First-principles data

At the ωB97X-D3(BJ) level, the gas-phase abstraction Al(CH3CH(CH3)O)(CH3)2 + F → Al(CH3CH(CH3)O)(CH2)(CH3) + HF shows a Hirshfeld charge on the Al in the first product of 0.58 e, a F-H distance (new bond in the second product) of 0.93 Å, a F-H Mayer bond order (new bond in the second product) of 0.97 and a Hirshfeld charge on the F in the second product of -0.22 e.